Simulation summary

According to AM05, Ir5Ni [P4/mmm] has a V/N of 13.4 Å³/atom.

At the sX-LDA level, Cu2ZnGeTe3S [Cm] (+1.2% uniaxial strain along [010]) shows a calculated band gap Eg of 0.34 eV.

At the r²SCAN level, triclinic rubidium tribromide [#2] shows a calculated lowest direct bandgap of 2.069 eV.

According to HSE, half-Heusler ErPdBi has a density of electronic states g(E) within roughly 0.2 eV on either side of the Fermi level of 0.020 states/eV per atom and a maximum local spin moment of 3.022 Bohr magnetons.

At the LDA level, BaAl2O4 [Ama2] (+2% biaxial strain in the (001) plane) shows a direction-averaged optical dielectric constant of 3.050 and a static refractive index n(0) averaged over directions of 1.746. Experiment gives unstrained BaAl2O4 (P63) a refractive index of 1.683 (at 589 nm).

At the optB88-vdW level, TiGeO4 [I-4m2] (-1.2% biaxial strain in the (110) plane) shows a V/N of 11.2 Å³/atom.

At the GGA-PBEsol level, rhombohedral Sr2MgN6C6O6 [#148] shows an elastic-constant Debye temperature TD of 500.7 K.

At the PBEsol0+SOC level, CdB2O4 [Cccm] (+0.8% uniaxial strain along [100]) shows a calculated lowest direct bandgap of 5.577 eV.